Task: estimate the r²SCAN on r²SCAN+rVV10 geometries result for a surface Ru atom (bonded to H, O and 9 Ru; 1.1 Å below the adsorbate-free surface's top heavy atom) beside the adsorbed product of the step NH3 → NH2* + H* (NH3 dissociates at a bond to H) on Ru(0001)-(2×2) with 0.25 ML of O in hcp sites (coverage 0.99 per nm²) (remark: the product may have lower forms).
Answer: ground-state QTAIM charge of Ru 0.28 e and Bader atomic charge q(Ru) in the core-hole final state, hole charge counted -0.04 e

Task: estimate the r²SCAN on r²SCAN+rVV10 geometries result for a surface Ru atom (bonded to 6 Al and 4 Ru, and to C of the adsorbate; 0.1 Å above the adsorbate-free surface's top heavy atom; one of 2 alike) beside intact adsorbed thiophene on bare RuAl(110) (coverage 1.00 per nm²) (remark: at best metastable, as a reacted form is lower).
Answer: ground-state QTAIM charge of Ru -1.42 e, Bader atomic charge q(Ru) in the core-hole final state, hole charge counted -1.32 e and difference between the highest and lowest initial-state Ru 3d5/2 shifts of like atoms 0.06 eV

Q: What does r²SCAN give for a Ru atom (bonded to 9 Ru at 2.55 to 2.75 Å; in the electrode's outer plane) in a stack of amorphous SiO2 layer between (0001)-oriented ruthenium electrodes with an additional 1.1 oxygen atoms per square nanometre (remark: one small model of the interface)?
A: The ground-state QTAIM charge of Ru is -0.01 e.